Simulation summary

a single Co adatom on the Al(111) surface alloy with 25 at.% Ge in the outermost layer was studied in r²SCAN+rVV10 (remark: this method missed its lab check on metal adatoms; functionals disagree on its spin; the added element's arrangement is assumed; one such structure, met by chance), where its adsorption energy of the atom from vacuum, after it has incorporated into or reconstructed the surface equals -5.425 eV.